First-principles data

Si0.5Ge0.5(100)-(2×1), with one Cl on each dimer atom, etch step (*Ge)(*Si)GeCl2 → the surface without it + GeCl2(g) (GeCl2 leaving; once the site has reacted with 1 HCl), at the Ge that starts bonded to Cl at 2.17, Cl at 2.18, Si at 2.41 and Ge at 2.45 Å, whose 2.41 Å bond breaks, whose 2.45 Å bond breaks, 1.22 nm² cell
functional: r2SCAN+rVV10
remark: includes the strain of a crowded layer; its k-points omit Γ, so the gap may be too wide; one random arrangement of the alloy
energy of the highest occupied state of the initial slab, referenced to vacuum: -6.32 eV
E_LUMO − E_vac of the slab before reaction: -4.79 eV
highest occupied eigenvalue of the reacted slab, referenced to the vacuum level, with no gas-phase products present: -6.31 eV
lowest unoccupied eigenvalue of the reacted slab, referenced to the vacuum level, with no gas-phase products present: -5.62 eV

amorphous Si28B6P4O75 (BPSG, 3 B : 2 P : 14 Si), reaction P-O + HCl → P-Cl + H-O of one molecule with one P-O bond, at one 1.56 Å bond picked as typical, with the attacked P bonded to 4 O, and the leaving O to 1 P and 1 Si at an angle of 147° to the bond, in the product
functional: r2SCAN+rVV10
remark: the glass is a bond-switching model
d(P–O) between the attacked and leaving atoms: 3.56 angstrom
distance of the molecule's chlorine atom from the attacked phosphorus atom: 2.03 angstrom
d(Cl_molecule–H_transferred): 2.02 angstrom
interatomic distance between the departing O and the migrating H: 0.97 angstrom

CHC overlayer on Rh(100), 1.16 nm² cell
functional: optB88-vdW//rev-vdW-DF2
remark: a forced packing, past saturation
mean formation energy per adsorbate at 10.3 per nm², against CH4(g) and H2(g): 3.07 eV
mean formation energy per adsorbate at 11.2 per nm², against CH4(g) and H2(g): 3.33 eV

α-cristobalite SiO2(101) with 4.9 single silanols per nm², O atom (in C6H15O6Si; bonded to H and O; accepting an H bond from O, donating an H bond to O) of the adsorbed product of the step O-Si(OEt)3* + O3 → O-Si(OEt)2(OCHMe-OOOH)* (earlier: Si(OEt)4 binds at O-H and loses OEt as EtOH), coverage 0.61 per nm²
functional: PBEsol ΔSCF on r2SCAN+rVV10 geometries
remark: not checked against measurements; the product may have lower forms; less sure, as electrons probably drifted into a level that the hole pulls down
BE(O 1s) − BE(O 1s, O bonded to O in O3 gas): -1.68 eV